Simulation summary

Crystal; Case; Theory; Remark; Bader charge of the reacting N atom at the transition state [e]; Bader charge of the reacting O atom at the transition state [e]; Bader charge of the reacting H atom at the transition state [e]
amorphous HfO2 with a surface OH concentration of 6.7 per nm²; "reaction O-Hf(C5H5)(NMe2)2* + H2O → O-Hf(C5H5)(NMe2)(OH)* + HNMe2 (co-reactant's ligand exchange; following O-H* + HfCp(NMe2)3 → O-Hf(C5H5)(NMe2)2* + HNMe2; the grafted Hf is bonded to one O and one OH of the surface), 1.19 nm² cell"; r²SCAN+rVV10; one patch of a glass that a learned potential made; -1.24; -1.24; 0.62